Within r2SCAN with spin–orbit coupling, rhombohedral NaBa3TaO6 (space group R-3c, #167) is found to have a spin-orbit-induced spin splitting in the valence band of 0.00 meV, a spin-splitting parameter α of the valence band of 0.00 eV Å, a conduction-band spin splitting Δc of 0.00 meV and a spin-splitting strength α in the conduction band of 0.00 eV Å.

orthorhombic Sr2SnSeS3 (space group Ama2, #40) was studied in r2SCAN+rVV10, where its V/N equals 27.7 Å3/atom.